BaMgAgGa(112̄0) slab (No. 160), 9.4 Å thick film / TM / electron work function: 3.24 eV
ZnSnPSb (I212121), Pb substituting for Sn, 1 in 8 / r2SCAN / substitution energy: 0.51 eV